Calculated properties

Co4AlSi6P [P-43m] by DFT-r2SCAN -> shear modulus 67 GPa, Young's modulus 179 GPa
Ca2 P6 Pt4 Sr3 Zn2 [P-3m1] by DFT-r2SCAN -> formation energy -1.13 eV/atom
Ca8 Ge1 Sb1 [P4mm], (001) surface by r2SCAN+rVV10 -> surface energy 0.64 J/m2
Cd1 Sb2 [Pna2_1] by strained cells' stresses (r2SCAN+rVV10) -> longitudinal modulus, as AMSET was given it 62 GPa